Computed values

Within r2SCAN, BaP3NO11 [P21/c] is found to have an electron occupation of the 5p subshell per barium atom of 6.0, an occupied Ba 5p band center relative to the valence band maximum of -9.52 eV, an electron occupation of the 3p subshell per phosphorus atom of 1.2, an occupied P 3p band center relative to the valence band maximum of -5.36 eV, an electron occupation of the 2p subshell per nitrogen atom of 2.1 and an occupied N 2p band center relative to the valence band maximum of -8.84 eV.
TlHgIBr2 [P21/m] was studied in r2SCAN+rVV10, where its electron occupation of the 6s subshell per thallium atom equals 2.0, its occupied Tl 6s band center relative to the valence band maximum equals -3.66 eV, its electron occupation of the 6p subshell per thallium atom equals 0.9, its electron occupation of the 5d subshell per mercury atom equals 10, its occupied Hg 5d band center relative to the valence band maximum equals -5.91 eV and its electron occupation of the 5p subshell per iodine atom equals 5.3.
Ba8RhPdAg2 [P2/m] was studied in r2SCAN, where its electron occupation of the 4d subshell per silver atom equals 9.9 and its occupied Ag 4d band centre relative to E_F equals -5.19 eV.
KScCu2P2 [P-3m1] was studied in r2SCAN, where its electron occupation of the 3p subshell per potassium atom equals 6.0, its occupied K 3p band centre relative to E_F equals -15.26 eV, its electron occupation of the 3d subshell per scandium atom equals 1.9, its occupied Sc 3d band centre relative to E_F equals -3.15 eV, its electron occupation of the 3d subshell per copper atom equals 9.7 and its occupied Cu 3d band centre relative to E_F equals -3.73 eV.
C12H28Cl2CuN4O2 [P-1] was studied in r2SCAN+rVV10, where its electron occupation of the 2p subshell per nitrogen atom equals 3.7, its occupied N 2p band center relative to the valence band maximum equals -5.47 eV, its electron occupation of the 1s subshell per hydrogen atom equals 0.7, its occupied H 1s band center relative to the valence band maximum equals -5.87 eV, its electron occupation of the 3d subshell per copper atom equals 9.3 and its occupied Cu 3d band center relative to the valence band maximum equals -2.29 eV.
Within r2SCAN, Ca3Al2Ge4 [C2/m] is found to have an electron occupation of the 3p subshell per aluminum atom of 2.1, an occupied Al 3p band centre relative to E_F of -4.81 eV, an electron occupation of the 4s subshell per germanium atom of 1.5, an occupied Ge 4s band centre relative to E_F of -8.80 eV, an electron occupation of the 4p subshell per germanium atom of 3.5 and an occupied Ge 4p band centre relative to E_F of -2.90 eV.
Within r2SCAN+U, MgVAs2O7 [P21/c] is found to have an electron occupation of the 2p subshell per oxygen atom of 5.0 and an occupied O 2p band center relative to the valence band maximum of -3.81 eV.
Ba2Cu3CmO6 [P4/mmm] was studied in r2SCAN+U, where its electron occupation of the 5p subshell per barium atom equals 5.9, its occupied Ba 5p band center relative to the valence band maximum equals -11.64 eV, its electron occupation of the 3d subshell per copper atom equals 9.4, its occupied Cu 3d band center relative to the valence band maximum equals -3.69 eV, its occupation number n_6d per Cm atom equals 1.2 and its centre of the filled Cm 6d band with respect to the valence band maximum equals -3.85 eV.
SrCa2PbSe4 [P2/m] was studied in r2SCAN+rVV10, where its electron occupation of the 6s subshell per lead atom equals 2.0, its occupied Pb 6s band center relative to the valence band maximum equals -6.80 eV, its electron occupation of the 6p subshell per lead atom equals 1.6, its electron occupation of the 4p subshell per selenium atom equals 5.2 and its occupied Se 4p band center relative to the valence band maximum equals -1.68 eV.
C7H9AuN4S2 [P-1] was studied in r2SCAN+rVV10, where its electron occupation of the 1s subshell per hydrogen atom equals 0.6, its occupied H 1s band center relative to the valence band maximum equals -6.95 eV, its electron occupation of the 3p subshell per sulfur atom equals 4.3 and its occupied S 3p band center relative to the valence band maximum equals -3.74 eV.
TaMo7 [Pmmm] was studied in r2SCAN, where its electron occupation of the 5d subshell per tantalum atom equals 3.9, its occupied Ta 5d band centre relative to E_F equals -2.59 eV, its electron occupation of the 4d subshell per molybdenum atom equals 5.2 and its occupied Mo 4d band centre relative to E_F equals -2.80 eV.
Within r2SCAN+rVV10, SnOF2 [Pca21] is found to have an electron occupation of the 2p subshell per fluorine atom of 5.6 and an occupied F 2p band center relative to the valence band maximum of -2.21 eV.